DFT-PBEsol run on Hf3IrAl3Si2 (space group P31m) finished: D(E) averaged from about 0.4 eV below to about 0.4 eV above EF = 0.574 states/eV per atom